First-principles data

unsupported (001) nanosheet comprising 6 cationic layers of m-ZrO2 (P21/c), 2×1 cell, bare, doped with 1 Nb for Zr and 1 N for O per 54 Å² cell, dopants in the outermost cation layer by one-shot HSE06 on r2SCAN+rVV10 orbitals and geometries (remark: not checked against measurements) => E_sol(Nb), monoclinic NbON consumed, monoclinic ZrO2 released -0.199 eV per Nb